Simulation summary

Task: estimate the PBEsol+D3 result for ordered Mg₀.₅Hg₀.₅Se₀.₅Te₀.₅ (Pmm2).
Answer: formation energy -0.56 eV per atom

Task: estimate the PBEsol result for ordered Sn₀.₁Si₀.₄Ge₀.₅ (Imm2).
Answer: formation energy 0.04 eV per atom

Task: estimate the r2SCAN result for LaAgOS (P3m1).
Answer: formation energy -1.96 eV per atom

Q: What does r2SCAN+rVV10 give for Sr2ZrTiO6 (Pmm2) (remark: doubtful: it includes the strain energy of another functional's geometry)?
A: The formation energy is -3.58 eV per atom.

Q: What does PBE give for MoTaN₂ (Pmm2)?
A: The formation energy is -0.75 eV per atom.

Task: estimate the LDA result for BiSnSbSe₄ (R3m).
Answer: formation energy -0.31 eV per atom

Q: What does PBEsol give for rock-salt germanium carbide?
A: The formation energy is 1.15 eV per atom.

Q: What does PBE give for ordered In₀.₅Al₀.₅As₀.₅Sb₀.₅ (P3m1)?
A: The formation energy is -0.22 eV per atom.

Task: estimate the PBE result for TaVSe5 (I4mm) (remark: doubtful: it includes the strain energy of another functional's geometry).
Answer: formation energy -0.23 eV per atom

Q: What does PBEsol give for fluorite IrO2 (Fm-3m)?
A: The formation energy is -0.47 eV per atom.
In experiments on IrO2 (P42/mnm), the formation enthalpy is -241.5 kJ/mol, or -0.8343 eV/atom (298 K).

Task: estimate the SCAN result for VHf₂TiO₈ (P2) (remark: doubtful: it includes the strain energy of another functional's geometry).
Answer: formation energy -3.43 eV per atom

Task: estimate the MACE-MPA-0+D3(BJ) (machine-learned potential) result for ordered Sn₀.₅Si₀.₅O₂ (Ima2).
Answer: formation energy -2.15 eV per atom